Computed values

We ran PBE+rVV10L on a (110)-oriented surface of ordered W0.5Mo0.5 (Cmme) (7.7 Å film) and found that its work function is 4.42 eV.